Simulation summary

Task: estimate the harmonic transition-state theory on optB88-vdW//rev-vdW-DF2 result for the reaction CCHCHCC* → CHCHC* + C2* on Si/Ti-terminated Ti5Si3(0001) (remark: the same calculation in rev-vdW-DF2 missed its lab check on barriers; the program warned about an electronic state).
Answer: log10 of the forward rate constant in s⁻¹ at 200 °C 2.3, log10 of the forward rate constant in s⁻¹ at 300 °C 4.2 and log10 of the forward rate constant in s⁻¹ at 400 °C 5.5

Q: What does harmonic transition-state theory on rev-vdW-DF2 give for the reaction MoBr2* → MoBr* + Br* on Mo/Si-terminated tetragonal MoSi2(110) (remark: this method missed its lab check on barriers)?
A: The log10 of the forward rate constant in s⁻¹ at 200 °C is 1.5, the log10 of the forward rate constant in s⁻¹ at 300 °C is 3.5, the log10 of the forward rate constant in s⁻¹ at 400 °C is 4.9 and the log10(k_rev/s⁻¹) at 300 °C, per site at unit coverages is 8.4.

Task: estimate the harmonic transition-state theory on optB88-vdW//rev-vdW-DF2 result for the reaction Hf(NH2)CpCl3* → Hf(NH2)CpCl2* + Cl* on Hf/N-terminated HfN(100) (remark: the same calculation in rev-vdW-DF2 missed its lab check on barriers).
Answer: log10 of the forward rate constant in s⁻¹ at 200 °C 7.3, log10 of the forward rate constant in s⁻¹ at 300 °C 8.2, log10 of the forward rate constant in s⁻¹ at 400 °C 8.8 and log10(k_rev/s⁻¹) at 300 °C, per site at unit coverages 2.9

Task: estimate the harmonic transition-state theory on r2SCAN+rVV10//rev-vdW-DF2 result for H scission step BHOC(CF3)(CHC(CF3)(O))* → BOC(CF3)(CHC(CF3)(O))* + H* on the (100) facet of Rh (remark: the same calculation in rev-vdW-DF2 missed its lab check on barriers).
Answer: log10 of the forward rate constant in s⁻¹ at 200 °C 10.5, log10 of the forward rate constant in s⁻¹ at 300 °C 11.0, log10 of the forward rate constant in s⁻¹ at 400 °C 11.3 and log10(k_rev/s⁻¹) at 300 °C, per site at unit coverages 3.5

Task: estimate the harmonic transition-state theory on rev-vdW-DF2 result for the splitting of surface-bound Ti(CH3)Cl3 into surface-bound Ti(CH3)Cl2 and one chlorine adatom on the silicon/titanium-terminated (131) face of C54 TiSi2 (a-axis shortest, c-axis longest) (remark: this method missed its lab check on barriers; the barrier may be too low, as DFT didn't follow the whole path; it probably has a faster way to split).
Answer: log10 of the forward rate constant in s⁻¹ at 200 °C 11.1, log10 of the forward rate constant in s⁻¹ at 300 °C 11.4, log10 of the forward rate constant in s⁻¹ at 400 °C 11.6, log10(k_rev/s⁻¹) at 300 °C, per site at unit coverages 2.1 and log10 of the probability of reaction per surface impingement from the gas at 300 °C 0.0

Q: What does harmonic transition-state theory on RPBE//rev-vdW-DF2 give for adsorbed CH3C(CH2)OH → adsorbed CH3C(CH)OH + adsorbed H on η2-CuAl(001) with Al/Cu termination, lattice axes labelled so that b < c < a?
A: The log10 of the forward rate constant in s⁻¹ at 200 °C is 0.6, the log10 of the forward rate constant in s⁻¹ at 300 °C is 2.9, the log10 of the forward rate constant in s⁻¹ at 400 °C is 4.6, the log10(k_rev/s⁻¹) at 300 °C, per site at unit coverages is 5.4 and the log10 of the probability of reaction per surface impingement from the gas at 300 °C is -8.8.

Q: What does harmonic transition-state theory on RPBE//rev-vdW-DF2 give for the elementary step RuH2(PF3)* → RuH(PF3)* + H* at the Al/Ru-terminated (110) surface of RuAl (remark: a ligand is bound by another atom than usual)?
A: The log10 of the forward rate constant in s⁻¹ at 200 °C is 12.6, the log10 of the forward rate constant in s⁻¹ at 300 °C is 12.8, the log10 of the forward rate constant in s⁻¹ at 400 °C is 12.9 and the log10(k_rev/s⁻¹) at 300 °C, per site at unit coverages is 9.8.

Task: estimate the harmonic transition-state theory on optB88-vdW//rev-vdW-DF2 result for Ir(CH2CHCH2)3* → Ir(CH2CHCH2)2* + CH2CHCH2* on Ir(111) with 1.9 CH2CHCH2/nm² preadsorbed (periodic surface cell of 1.61 square nanometres) (remark: the same calculation in rev-vdW-DF2 missed its lab check on clean surfaces' barriers; may be too fast, as any rise to the separated fragments isn't counted).
Answer: log10 of the forward rate constant in s⁻¹ at 200 °C 7.2, log10 of the forward rate constant in s⁻¹ at 300 °C 8.4 and log10 of the forward rate constant in s⁻¹ at 400 °C 9.2